- orthorhombic Mo$_3$AlN$_5$ [Pmn2$_1$, #31]: r²SCAN ΔH$_f$ -0.76 eV atom⁻¹